compound & symmetry & system & functional & result \\
\hline
RuCoSi2 & P4/mmm & at 6 GPa & PBEsol & change in volume -2.230 % \\
InB$_{2}$N$_{3}$ & C2/m, no. 12 & - & PBEsol & density 4.247 g/cm³; mean distance to the nearest neighbour 1.557 Å; lattice constant b 2.664 Å; β of the conventional cell 123.2 °; mean distance from the In site to its 5 nearest neighbours 2.256 Å \\
Hf-Ag compound Hf$_{2}$Ag & I4/mmm, no. 139 & - & PBE & density of states within about 0.2 eV of the Fermi level 0.419 states/eV per atom; mean Fermi velocity 4.528 10⁵ m/s \\
Sr-Ga-In compound SrGa$_{2}$In$_{2}$ & Imm2, no. 44 & - & PBEsol & density of states within about 0.2 eV of the Fermi level 0.309 states/eV per atom \\